Computed values

[rev-vdW-DF2] bcc niobium metal, (0 0 1) face, thickness t = 13.2 Å: electronic density of states near the Fermi level (within about 0.2 eV) = 1.088 states/eV per atom
[PBEsol] Ti2NbCN2 (Immm), (001) surface, 9.1 Å film: electronic density of states near the Fermi level (within about 0.2 eV) = 0.470 states/eV per atom
[PBE] Cr2VTe4 (C2/m), (001) surface, 12.3 Å film: electronic density of states near the Fermi level (within about 0.2 eV) = 0.540 states/eV per atom, near-E_F spin polarization = 81.96 %, maximum spin magnetic moment on a single atom = 3.493 μB
[PBEsol] lutetium nickel borocarbide (I4/mmm), (1 0 0) face, thickness t = 5.1 Å: electronic density of states near the Fermi level (within about 0.2 eV) = 0.492 states/eV per atom
[PBEsol] orthorhombic dimolybdenum carbide, (0 1 0) face, thickness t = 9.0 Å: electronic density of states near the Fermi level (within about 0.2 eV) = 0.699 states/eV per atom
[LDA] LaNi2SnSi (I4mm), (100) surface, 8.5 Å film: electronic density of states near the Fermi level (within about 0.2 eV) = 0.656 states/eV per atom
[PBEsol] Ni3 Pt2 (C2/m), (1 0 0) face, thickness t = 3.7 Å: electronic density of states near the Fermi level (within about 0.2 eV) = 1.919 states/eV per atom, near-E_F spin polarization = -73.79 %, maximum spin magnetic moment on a single atom = 0.878 μB
[PBE] Y2Re2AlSb (Amm2), (010) surface, 4.2 Å film: electronic density of states near the Fermi level (within about 0.2 eV) = 0.847 states/eV per atom
[LDA] delta-AuSn, (10-10) face, thickness t = 18.8 Å (remark: doubtful): electronic density of states near the Fermi level (within about 0.2 eV) = 0.349 states/eV per atom
[BLYP] NaHg2, (10-10) film, about 14 Å thick: electronic density of states near the Fermi level (within about 0.2 eV) = 0.324 states/eV per atom
[PBEsol] PbSiGe2 (R3m), (11-20) surface, 10.4 Å film: electronic density of states near the Fermi level (within about 0.2 eV) = 0.310 states/eV per atom
[r2SCAN] Co1 Fe1, (110) film, ca. 8 Å thick: electronic density of states near the Fermi level (within about 0.2 eV) = 0.447 states/eV per atom, near-E_F spin polarization = -38.73 %, maximum spin magnetic moment on a single atom = 3.151 μB